Simulation summary

CuGeP3Si (Cm) by r2SCAN+rVV10 -> formation energy from the elements -0.20 eV/atom
intermetallic Ti4ZnGa3 (Fmmm) by DFT (r2SCAN) -> net magnetic moment μ 0.00 μB per atom
intermetallic SrAg (Cmcm) by revTPSS -> theoretical energy band gap 0.00 eV
H2O2Zn (P212121) by r2SCAN+D4 -> incompressibility 48 GPa
titanium tungsten nitride (Ti3WN4) (Pm-3m) by hybrid DFT (HSE06) -> formation energy from the elements -1.31 eV/atom
C3N6Pr2 (C2/m) by r2SCAN+rVV10 -> incompressibility 99 GPa
hafnium titanium nitride (Hf2Ti2N3) (C2/m), (201) face by DFT (r2SCAN) -> specific surface energy 1.92 J m⁻²
intermetallic Na2Tl4Pb3 (C2/m) by DFT (r2SCAN) -> formation energy from the elements -0.12 eV/atom
sodium silver gallium fluoride (NaAg2GaF6) (P21/c) by DFT (r2SCAN) -> density 5.43 g/cm³, E_compound − E_competing phases -11 meV per atom, cohesive energy of the solid 3.77 eV/atom
BaHfO6SnSr (F-43m) by r2SCAN+rVV10 -> formation energy from the elements -3.14 eV/atom
AgZnInSe3 (C2221) by hybrid DFT (HSE06) -> theoretical lowest direct bandgap 1.25 eV
zirconium telluride (ZrTe4) (P4/mcc), temperature: 600 by hybrid DFT (HSE06) -> four-phonon scattering rate normalized to the total rate for heat-carrying phonons at 600 K (BTE at the HSE06 level) 6.5 %, HSE06 BTE mean free path Λ_50 at 50% thermal conductivity accumulation at 600 K 27.7 nm